DFT results

Sr4ScTi3O12 (Im-3m), neutral Sc-on-Ti antisite, 40-atom cell; r2SCAN; near-Fermi-level density of states (DOS, window half-width ≈ 0.4 eV): 0.441 states/eV per atom
MoRh₂Cu (I4/mmm), neutral Mo vacancy (VMo), 32-atom cell, μi = μi(pure element); r2SCAN; E_f: 2.91 eV